DFT results

[DD-r²SCAN] monoclinic HfO2 [P21/c], Tc on Hf's site, net spin 2 μB at charge -1 and 1 μB at charge -2 (remark: such barriers missed their lab check, and real ones can be far lower): classical thermal barrier for electron capture from the 1D configuration-coordinate model, starting charge state -1 = 0.04 eV, nonradiative electron capture barrier in the Marcus approximation, charge state -1 before capture = 0.03 eV